Q: What does r2SCAN+rVV10 give for the etch step HF(g) → F (on 1 Zr) + H (on 1 O) (HF splitting its H-F bond, starting over Zr and O) on hydroxylated monoclinic ZrO$_{2}$(001) (7.5 nm⁻² bridging OH) (1.07 nm² supercell)?
A: The ZPE(adsorbed reactant state) − ZPE(separated reactants) is 0.04 eV and the zero-point energy correction to the reaction energy relative to the separated reactants is 0.10 eV.

Task: estimate the r2SCAN+rVV10 result for the reaction O-Cr(acac)2* + H2O → O-Cr(OH)(acac)* + Hacac (co-reactant's ligand exchange; following O-H* + Cr(acac)3 → O-Cr(acac)2* + Hacac; the grafted Cr is bonded to one O and one OH of the surface) on α-cristobalite SiO2(101) with 4.9 single silanols per nm² (1.63 nm² cell).
Answer: change in the pre-reaction adsorption energy on including ZPE 0.13 eV and ZPE correction to the reaction energy, separated reactants → separated products 0.06 eV

Q: What does r2SCAN+rVV10 give for the etch step (*Si)CF3 + F(g) → *Si• + CF4(g) (F• breaking the last C-Si back bond, from the C side; once the site has reacted with 2 F2; C in place of the reacting Si atom) on Si(100)-(2×1) surface with every surface dimer terminated by one F per atom (surface unit cell of 1.18 nm²)?
A: The ZPE contribution to the adsorption energy of the unreacted adsorbed state is 0 eV and the ZPE correction to the reaction energy (separated reactants → separated products) is 0.07 eV.

Q: What does r2SCAN+rVV10 give for the etch step (*Ge)(*GeH)2Ge(CH3) + H2O(g) → (*Ge)(*GeH)Ge(CH3)(OH) + *GeH2 (H2O breaking the Ge-Ge chain bond) on Ge(110) with a monolayer of H (one on each outermost Ge atom) (1.36 nm² supercell)?
A: The ZPE(adsorbed reactant state) − ZPE(separated reactants) is 0.02 eV and the zero-point energy correction to the reaction energy relative to the separated reactants is 0.01 eV.